* In5P2As3 (I-4m2, no. 119): PET-OMat-S+D3(BJ) (machine-learned potential) enthalpy of formation -0.17 eV/atom
* Y3IrCuNiAl3 (P-6, no. 174): PBEsol enthalpy of formation -0.64 eV/atom
* HfWSi (Pnma, no. 62): PBEsol enthalpy of formation -0.67 eV/atom
* Y4HfZrAs5P (Cm, no. 8): revTPSS (remark: doubtful: it includes the strain energy of another functional's geometry) enthalpy of formation -1.51 eV/atom
* Au4Cu4Sn (I4/m): PBEsol enthalpy of formation -0.02 eV/atom
* Cr2CuC (Pmmn, no. 59): r²SCAN (remark: doubtful: it includes the strain energy of another functional's geometry) enthalpy of formation 0.24 eV/atom
* ScIn3GaN5 (Imm2, no. 44): PBEsol enthalpy of formation -0.41 eV/atom
* AuSn2Sb (R3m, no. 160): HSE06 (remark: doubtful: it includes the strain energy of another functional's geometry) enthalpy of formation 0.04 eV/atom